First-principles data

We ran CCSD(T)//ωB97X-D3(BJ) on the gas-phase dissociative ionization e⁻ + AlMe2(NHtBu) → AlMe2 + NHtBu⁺ (rearranged) + 2 e⁻ (remark: not checked against measurements) and found that its 0 K thermochemical threshold energy is 9.48 eV.

When the gas-phase dissociative electron attachment e⁻ + Se(NEt2)(OH) → Se(NEt2) + OH⁻ is calculated with B2GP-PLYP-D3(BJ)//ωB97X-D3(BJ) (remark: not checked against measurements), the 0 K thermochemical threshold energy is 0.75 eV.

When the gas-phase dissociative ionization e⁻ + NiF(iPr-amd) → NiF + iPr-amd⁺ (rearranged) + 2 e⁻ (iPr-amd: N,N'-diisopropylacetamidinato) is calculated with ωB97M-V//ωB97X-D3(BJ) (remark: not checked against measurements), the 0 K thermochemical threshold energy is 9.35 eV.

When the gas-phase dissociative ionization e⁻ + P(SiMe3)Cl2 → PCl2⁺ + SiMe3 + 2 e⁻ is calculated with B2GP-PLYP-D3(BJ)//ωB97X-D3(BJ) (remark: not checked against measurements), the 0 K thermochemical threshold energy is 11.50 eV.

When the gas-phase dissociative ionization e⁻ + YCl2(NMe2) → YCl2 + NMe2⁺ (rearranged) + 2 e⁻ is calculated with B2GP-PLYP-D3(BJ)//ωB97X-D3(BJ) (remark: not checked against measurements), the 0 K thermochemical threshold energy is 9.52 eV.

When the gas-phase dissociative electron attachment e⁻ + Al(iPr)3 → Al(iPr)2⁻ + iPr is calculated with CCSD(T)//ωB97X-D3(BJ) (remark: not checked against measurements), the 0 K thermochemical threshold energy is 1.90 eV.

We ran ωB97M-V//ωB97X-D3(BJ) on the gas-phase dissociative electron attachment e⁻ + BMe3(SMe2) → BMe2(SMe2) + CH3⁻ (remark: not checked against measurements) and found that its 0 K thermochemical threshold energy is 3.78 eV.

When the gas-phase dissociative ionization e⁻ + AsMe2(OiPr) → AsMe(OiPr)⁺ + CH3 + 2 e⁻ is calculated with B2GP-PLYP-D3(BJ)//ωB97X-D3(BJ) (remark: not checked against measurements), the 0 K thermochemical threshold energy is 9.69 eV.

When the electron-induced fragmentation of a free Cr(OAc)3 molecule into Cr(OAc)2 + OAc⁺ + 2e⁻ with the ion in a rearranged structure is calculated with r2SCAN-D4//ωB97X-D3(BJ) (remark: not checked against measurements), the 0 K thermochemical threshold energy is 11.71 eV.

We ran PBE0-D3(BJ)//ωB97X-D3(BJ) on the gas-phase dissociative electron attachment e⁻ + Sc(NMe2)2(OH) → Sc(NMe2)(OH)⁻ + NMe2 (remark: not checked against measurements) and found that its 0 K thermochemical threshold energy is 3.01 eV.

We ran B2GP-PLYP-D3(BJ)//ωB97X-D3(BJ) on the gas-phase dissociative ionization e⁻ + CrO2(OH)(OiPr) → CrO2(OiPr) + OH⁺ + 2 e⁻ (remark: not checked against measurements; the double hybrid and the other functionals disagree; spin-contaminated) and found that its 0 K thermochemical threshold energy is 19.08 eV.

We ran B2GP-PLYP-D3(BJ)//ωB97X-D3(BJ) on the gas-phase ion-pair formation e⁻ + Pd(OH)(hfac) → Pd(hfac)⁺ + OH⁻ + e⁻ (hfac: hexafluoroacetylacetonato) (remark: not checked against measurements) and found that its 0 K thermochemical threshold energy is 9.39 eV.